According to ωB97M-V//ωB97X-D3(BJ), the gas-phase protolysis WH2Cp2 + CH3CH(CH3)OH → WH(CH3CH(CH3)O)Cp2 + H2 (remark: this method missed its lab check on transition metals' reaction enthalpies) has a reaction enthalpy at 298 K of 14.9 kJ/mol, a Gibbs energy of reaction at 100 °C and 1 bar of 39.1 kJ/mol, a Gibbs energy of reaction at 200 °C and 1 bar of 45.8 kJ/mol, a Gibbs energy of reaction at 300 °C and 1 bar of 52.2 kJ/mol and a Gibbs energy of reaction at 400 °C and 1 bar of 58.5 kJ/mol.

According to PW6B95-D3(BJ)//ωB97X-D3(BJ), the gas-phase abstraction Ru(EtCp)(dmpd) + F → Ru(CH3C(CH2)CHC(CH2)CH2)(EtCp) + HF (dmpd: 2,4-dimethylpentadienyl) (remark: the same calculation in ωB97M-V missed its lab check on transition metals' reaction enthalpies) has a reaction enthalpy at 298 K of -159.6 kJ/mol.

According to ωB97M-V//ωB97X-D3(BJ), the gas-phase ligand exchange Ru(Et)Cp(CO)2 + TiCl4 = RuClCp(CO)2 + Ti(C2H5)Cl3 (remark: not checked against measurements) has a reaction enthalpy at 298 K of 44.3 kJ/mol, a Gibbs energy of reaction at 100 °C and 1 bar of 33.2 kJ/mol, a Gibbs energy of reaction at 200 °C and 1 bar of 30.6 kJ/mol, a Gibbs energy of reaction at 300 °C and 1 bar of 27.9 kJ/mol and a Gibbs energy of reaction at 400 °C and 1 bar of 25.2 kJ/mol.

At the PW6B95-D3(BJ)//ωB97X-D3(BJ) level, the gas-phase ligand exchange CpNi(allyl) + SiCl(CH3)3 → CpNiCl + Si(CH2CHCH2)(CH3)3 (remark: not checked against measurements) shows a reaction enthalpy at 298 K of 33.8 kJ/mol.

At the r2SCAN-D4//ωB97X-D3(BJ) level, the gas-phase oxidative addition TaHCp2 + SiH4 → TaH2(SiH3)Cp2 (remark: the same calculation in ωB97M-V missed its lab check on transition metals' reaction enthalpies; strong spin-orbit coupling is left out) shows a reaction enthalpy at 298 K of -141.5 kJ/mol.

At the r2SCAN-D4//ωB97X-D3(BJ) level, the gas-phase ligand exchange HfH2(CH3O)2 + BH3 → HfH3(CH3O) + BH2OCH3 (remark: not checked against measurements) shows a reaction enthalpy at 298 K of 51.2 kJ/mol.

At the r2SCAN-D4//ωB97X-D3(BJ) level, the gas-phase abstraction Rh(C2H4)2(acac) + NH2 → Rh(CH3C(O)CHC(CH2)O)(C2H4)2 + NH3 (acac: acetylacetonate) (remark: the same calculation in ωB97M-V missed its lab check on transition metals' reaction enthalpies) shows a reaction enthalpy at 298 K of -58.7 kJ/mol.

At the CCSD(T)//ωB97X-D3(BJ) level, the metathesis reaction TiHCl3 + AlH3 → TiH2Cl2 + AlH2Cl in the gas phase (remark: not checked against measurements) shows a reaction enthalpy at 298 K of 38.4 kJ/mol.

At the r2SCAN-D4//ωB97X-D3(BJ) level, the gas-phase silylation Ni(Me-amd)2 + SiH4 → Ni(Me-amd)(SiH3) + HMe-amd (HMe-amd: N,N'-dimethylacetamidine, Me-amd: N,N'-dimethylacetamidinate) (remark: not checked against measurements) shows a reaction enthalpy at 298 K of 118.7 kJ/mol.

According to CCSD(T)//ωB97X-D3(BJ), the gas-phase protolysis AlH(CH3CH(CH3)O)(CH3) + H2 → AlH2(CH3CH(CH3)O) + CH4 has a reaction enthalpy at 298 K of -10.9 kJ/mol.

At the ωB97M-V//ωB97X-D3(BJ) level, the gas-phase abstraction Ru(PhEt)(chd) + F → Ru(cyclo[CH2CHCHCHCHCH])(PhEt) + HF (PhEt: ethylbenzene, chd: 1,3-cyclohexadiene) (remark: this method missed its lab check on transition metals' reaction enthalpies) shows a reaction enthalpy at 298 K of -205.8 kJ/mol, a Gibbs energy of reaction at 100 °C and 1 bar of -216.2 kJ/mol, a Gibbs energy of reaction at 200 °C and 1 bar of -219.1 kJ/mol, a Gibbs energy of reaction at 300 °C and 1 bar of -222.1 kJ/mol and a Gibbs energy of reaction at 400 °C and 1 bar of -225.1 kJ/mol.

According to PBE0-D3(BJ)//ωB97X-D3(BJ), the reaction of WH2F4 with H2 to form WH3F3 and HF in the gas phase (remark: the same calculation in ωB97M-V missed its lab check on transition metals' reaction enthalpies) has a reaction enthalpy at 298 K of 70.6 kJ/mol.

According to PBE0-D3(BJ)//ωB97X-D3(BJ), the reaction of Al(CH3)2Cl with HBr to form Al(CH3)BrCl and CH4 in the gas phase has a reaction enthalpy at 298 K of -155.3 kJ/mol.

According to ωB97M-V//ωB97X-D3(BJ), the reaction of Ti(CH3)Cl3 with CH3OH to form Ti(CH3O)(CH3)Cl2 and HCl in the gas phase (remark: this method missed its lab check on transition metals' reaction enthalpies) has a reaction enthalpy at 298 K of -10.1 kJ/mol, a Gibbs energy of reaction at 100 °C and 1 bar of -8.9 kJ/mol, a Gibbs energy of reaction at 200 °C and 1 bar of -7.8 kJ/mol, a Gibbs energy of reaction at 300 °C and 1 bar of -6.5 kJ/mol and a Gibbs energy of reaction at 400 °C and 1 bar of -5.3 kJ/mol.

According to r2SCAN-D4//ωB97X-D3(BJ), the gas-phase ligand exchange TiHBr3 + AlH3 → TiH2Br2 + AlH2Br (remark: not checked against measurements) has a reaction enthalpy at 298 K of 44.6 kJ/mol.

At the r2SCAN-D4//ωB97X-D3(BJ) level, the gas-phase insertion Si(CH3)4 + GeH2 → CH3GeH2Si(CH3)2CH3 shows a reaction enthalpy at 298 K of -167.9 kJ/mol.

At the PBE0-D3(BJ)//ωB97X-D3(BJ) level, the metathesis reaction MoO2Br2 + SiCl(CH3)3 → MoO2BrCl + SiBr(CH3)3 in the gas phase (remark: not checked against measurements) shows a reaction enthalpy at 298 K of 7.7 kJ/mol.

According to PW6B95-D3(BJ)//ωB97X-D3(BJ), the gas-phase ligand exchange PtH2(MeCp)(CH3) + SiH4 → PtH3(MeCp) + SiH3CH3 (remark: not checked against measurements) has a reaction enthalpy at 298 K of -61.5 kJ/mol.

According to PBE0-D3(BJ)//ωB97X-D3(BJ), the gas-phase oxygen transfer Rh(EtCp) + N2O → RhO(EtCp) + N2 (remark: the same calculation in ωB97M-V missed its lab check on transition metals' reaction enthalpies) has a reaction enthalpy at 298 K of -240.2 kJ/mol.

At the PW6B95-D3(BJ)//ωB97X-D3(BJ) level, the gas-phase protolysis W(CH3O)Cl5 + CH3OH → W(CH3O)2Cl4 + HCl (remark: the same calculation in ωB97M-V missed its lab check on transition metals' reaction enthalpies) shows a reaction enthalpy at 298 K of -55.8 kJ/mol.

At the PW6B95-D3(BJ)//ωB97X-D3(BJ) level, the gas-phase ligand exchange NiCp(NO) + AlH3 → NiH(NO) + AlH2Cp (remark: not checked against measurements; spin-contaminated) shows a reaction enthalpy at 298 K of 120.9 kJ/mol.

At the PW6B95-D3(BJ)//ωB97X-D3(BJ) level, the gas-phase ligand exchange TaHBr4 + BH3 → TaH2Br3 + BH2Br (remark: not checked against measurements) shows a reaction enthalpy at 298 K of 55.1 kJ/mol.

According to ωB97M-V//ωB97X-D3(BJ), the reaction of RuF5 with HBr to form RuBrF4 and HF in the gas phase (remark: this method missed its lab check on transition metals' reaction enthalpies) has a reaction enthalpy at 298 K of -81.8 kJ/mol, a Gibbs energy of reaction at 100 °C and 1 bar of -80.0 kJ/mol, a Gibbs energy of reaction at 200 °C and 1 bar of -79.5 kJ/mol, a Gibbs energy of reaction at 300 °C and 1 bar of -79.0 kJ/mol and a Gibbs energy of reaction at 400 °C and 1 bar of -78.6 kJ/mol.

According to PW6B95-D3(BJ)//ωB97X-D3(BJ), the gas-phase ligand exchange GaF3 + SiCl(CH3)3 → GaClF2 + SiF(CH3)3 (remark: not checked against measurements) has a reaction enthalpy at 298 K of -74.8 kJ/mol.